First-principles data

In experiments on BeTe (F-43m), the density is 5.09 g/cm³ (zincblende, calculated density) and the cohesive energy is 661 kJ/mol (heats of formation). According to r2SCAN meta-GGA, BeTe (beryllium telluride) (#216) has a density of 5.01 g/cm³, an energy above competing phases of -465 meV/atom and a cohesive energy of 3.50 eV/atom.

At the r2SCAN meta-GGA level, Na4LiH5 (#71) shows a density of 1.36 g/cm³, an energy above competing phases of 27 meV/atom and a cohesive energy of 2.05 eV/atom.

According to r2SCAN+rVV10, Ruddlesden-Popper SrLa2Al2O7 (I4/mmm) has a density of 6.14 g/cm³, an energy above competing phases of 7 meV/atom and a cohesive energy of 6.74 eV/atom.

At the r2SCAN+rVV10 level, chalcopyrite magnesium silicon arsenide (#122) (spin polarization neglected) shows a density of 3.63 g/cm³ and a cohesive energy of 3.60 eV/atom.

According to r2SCAN meta-GGA, Li2BiTe3 (#2) has a density of 5.48 g/cm³, an energy above competing phases of 79 meV/atom and a cohesive energy of 2.67 eV/atom.

According to r2SCAN meta-GGA, HfZr3C2 (#166) has a density of 7.66 g/cm³, an energy above competing phases of 6 meV/atom, a cohesive energy of 7.19 eV/atom and a states at Fermi level of 0.30 per eV per atom.

At the rev-vdW-DF2 level, PaSb2 (protactinium diantimonide) (#129) shows a density of 9.69 g/cm³, an energy above competing phases of -102 meV/atom and a states at Fermi level of 0.92 per eV per atom.

At the r2SCAN+rVV10 level, NaInSe2 (R-3m) shows a density of 5.19 g/cm³, an energy above competing phases of -63 meV/atom and a cohesive energy of 3.31 eV/atom.

According to r2SCAN meta-GGA, Ga4Al2O9 (#165) has a density of 5.70 g/cm³, an energy above competing phases of 20 meV/atom and a cohesive energy of 5.41 eV/atom.

At the DFT (PBEsol) level, PrOs2 (Fd-3m) shows a density of 15.50 g/cm³, an energy above competing phases of 39 meV/atom and a states at Fermi level of 1.25 per eV per atom.

At the r2SCAN+rVV10 level, TbCrSe3 (#62) shows a density of 7.18 g/cm³ and an energy above competing phases of 24 meV/atom.

According to r2SCAN+rVV10, SrAuP (P63/mmc) has a density of 7.67 g/cm³, an energy above competing phases of -111 meV/atom, a cohesive energy of 4.15 eV/atom and a states at Fermi level of 0.05 per eV per atom.

According to r2SCAN meta-GGA, Ba5Mn5O14 (#40) has a density of 6.03 g/cm³, an energy above competing phases of -1 meV/atom and a cohesive energy of 5.37 eV/atom.

According to r2SCAN meta-GGA, FeCo6 (#12) has a density of 8.78 g/cm³, a cohesive energy of 4.75 eV/atom and a states at Fermi level of 0.85 per eV per atom.

At the r2SCAN+rVV10 level, RbLiPbO3 (#11) shows a density of 6.14 g/cm³, an energy above competing phases of -1 meV/atom and a cohesive energy of 3.84 eV/atom.

According to r2SCAN meta-GGA, Ti4CrCuGe5 (#23) has a density of 6.67 g/cm³, an energy above competing phases of 55 meV/atom, a cohesive energy of 4.58 eV/atom and a states at Fermi level of 0.60 per eV per atom.

At the r2SCAN meta-GGA level, Hf2CoIn (#12) shows a density of 11.44 g/cm³, an energy above competing phases of 52 meV/atom, a cohesive energy of 5.25 eV/atom and a states at Fermi level of 0.76 per eV per atom.

According to r2SCAN+rVV10, KCu2S3 (#63) has a density of 3.58 g/cm³, an energy above competing phases of 35 meV/atom, a cohesive energy of 3.63 eV/atom and a states at Fermi level of 0.36 per eV per atom.

At the r2SCAN meta-GGA level, Mg2AlCr3S8 (R-3m) shows a density of 3.07 g/cm³, an energy above competing phases of 1 meV/atom and a cohesive energy of 4.22 eV/atom.

According to r2SCAN meta-GGA, PrCrB4 (#55) has a density of 6.10 g/cm³, an energy above competing phases of -6 meV/atom and a states at Fermi level of 0.06 per eV per atom.

According to r2SCAN+rVV10, InAsTe3 (#11) has a density of 6.32 g/cm³, an energy above competing phases of 25 meV/atom, a cohesive energy of 2.84 eV/atom and a states at Fermi level of 0.02 per eV per atom.

According to r2SCAN meta-GGA, TiCu4Al (Cmmm) has a density of 7.20 g/cm³, an energy above competing phases of 4 meV/atom, a cohesive energy of 4.20 eV/atom and a states at Fermi level of 0.31 per eV per atom.

At the r2SCAN meta-GGA level, SrAg10Al2 (Fmmm) shows a density of 8.29 g/cm³, an energy above competing phases of 17 meV/atom, a cohesive energy of 3.01 eV/atom and a states at Fermi level of 0.27 per eV per atom.

At the r2SCAN+rVV10 level, Ge3Te4 (#164) shows a density of 6.03 g/cm³, an energy above competing phases of 48 meV/atom, a cohesive energy of 3.18 eV/atom and a states at Fermi level of 0.56 per eV per atom.

Experiment gives Sc4Mn4Si7 (I4/mmm) a density of 4.44 g/cm³ (Zr4Co4Ge7 type, X-ray density, X-ray diffraction). According to r2SCAN meta-GGA, Sc4Mn4Si7 (#139) has a density of 4.41 g/cm³, an energy above competing phases of 16 meV/atom, a cohesive energy of 4.73 eV/atom and a states at Fermi level of 0.36 per eV per atom.

According to r2SCAN+rVV10, HgCdSeS (#9) has a density of 6.53 g/cm³, an energy above competing phases of 41 meV/atom and a cohesive energy of 2.44 eV/atom.

According to r2SCAN meta-GGA, NdEuMn4Ge4 (#123) has a density of 7.01 g/cm³, an energy above competing phases of 3 meV/atom and a states at Fermi level of 0.56 per eV per atom.

According to r2SCAN meta-GGA, Fe2CoB2 (#127) has a density of 7.36 g/cm³, an energy above competing phases of 27 meV/atom, a cohesive energy of 5.52 eV/atom and a states at Fermi level of 0.51 per eV per atom.

According to r2SCAN meta-GGA, Ti2MoAl (#123) has a density of 5.66 g/cm³, an energy above competing phases of -17 meV/atom, a cohesive energy of 5.01 eV/atom and a states at Fermi level of 0.58 per eV per atom.

In experiments on As2Se3 (amorphous), the density is 4.62 g/cm³ (bulk glass). According to vdW-DF-cx, As2Se3 (arsenic selenide) (#166) has a density of 5.70 g/cm³.

As measured, CoP (Pnma) has a density of 6.24 g/cm³ (MnP type). At the r2SCAN meta-GGA level, orthorhombic cobalt monophosphide shows a density of 6.60 g/cm³, a cohesive energy of 4.56 eV/atom and a states at Fermi level of 0.308 per eV per atom.

According to r2SCAN meta-GGA, YAl3Ge3 (#194) has a density of 4.22 g/cm³, an energy above competing phases of 31 meV/atom, a cohesive energy of 4.11 eV/atom and a states at Fermi level of 0.12 per eV per atom.